DFT results

AlIn3O6 in No. 148 was studied in LAK (remark: doubtful), where its mh* (harmonic average over directions) equals 1.479 m_0. Within RPBE, LiInS2 in No. 160 is found to have a mh* (harmonic average over directions) of 0.846 m_0. Within PBEsol, Sn3GeSi2N8 in Pm (+1% biaxial strain in the (001) plane) (remark: doubtful) is found to have a mh* (harmonic average over directions) of 3.479 m_0. Cd7S3Se2Te2 in Imm2 (+1% biaxial strain in the (010) plane, other dimensions held) was studied in PBE+D3(BJ), where its mh* (harmonic average over directions) equals 0.402 m_0. Within r2SCAN, a sheet of Sb2Se3 (remark: doubtful) is found to have a mh* (harmonic average over directions) of 0.572 m_0. Within r2SCAN+rVV10, B2NP in No. 187 (at 1.5 GPa) is found to have a mh* (harmonic average over directions) of 0.114 m_0. Within LDA, a sheet of ZrNBr is found to have a mh* (harmonic average over directions) of 1.541 m_0. chalcopyrite MgSiAs2 in I-42d was studied in WC, where its mh* (harmonic average over directions) equals 0.214 m_0, its G_VRH equals 26.45 GPa, its aggregate Young's modulus Y (VRH) equals 69.40 GPa, its C11 equals 97.23 GPa and its C12 equals 44.57 GPa. Within r2SCAN+rVV10, polar orthorhombic ZrO2 (+0.8% uniaxial strain along [001]) is found to have a mh* (harmonic average over directions) of 1.952 m_0, a strain energy of 0.657 meV per atom and a stress along the uniaxial loading direction (positive for tension) of 2.607 GPa. Ag2ZrWO6 in No. 148 was studied in PBEsol, where its mh* (harmonic average over directions) equals 1.739 m_0. Pb2ScNbO6 in No. 38 was studied in r2SCAN, where its mh* (harmonic average over directions) equals 0.592 m_0. YScBN3 in Imm2 was studied in PBEsol (remark: doubtful), where its mh* (harmonic average over directions) equals 0.694 m_0.